First-principles data

Crystal & Symmetry & Functional & Result \\
\hline
C$_{14}$H$_{12}$Br$_2$N$_2$Pb & No. 15 & r²SCAN+rVV10 & N-site V$_{zz}$ -6.81 ×10²¹ V/m²; N quadrupolar asymmetry parameter η$_Q$ 0.04; unsigned quadrupole coupling constant (QCC) of N 3.37 MHz; highest pure quadrupole resonance frequency of nitrogen 2.56 MHz; Pb-site V$_{zz}$ 20.4 ×10²¹ V/m²; Pb quadrupolar asymmetry parameter η$_Q$ 0.13 \\
Au1 O6 Se2 Sr1 & No. 15 & DFT (r2SCAN) & theoretical smallest direct band-gap energy E$_g$,dir 1.10 eV; theoretical E$_g$^SOC 1.03 eV \\